First-principles data

Compound  Case  Method  Remark  In 3d XPS BE shift variability between sites where the probed atom is In (1 SD, n = 4) [eV]
amorphous oxide of In and Zn in the atomic ratio 1:1  nearest metal to an H on metal at an O vacancy holding two H (charge +2)  LAK ΔSCF on r²SCAN geometries  not checked against measurements; a learned potential made the glass; some sites include a lasting rearrangement of the glass  0.20
amorphous In-Ga-Zn-O (In:Ga:Zn = 2:1:3)  nearest metal to an H on metal at an O vacancy holding two H (charge +2)  HSE06 ΔSCF on r²SCAN geometries  not checked against measurements; a learned potential made the glass; some sites include a lasting rearrangement of the glass  0.14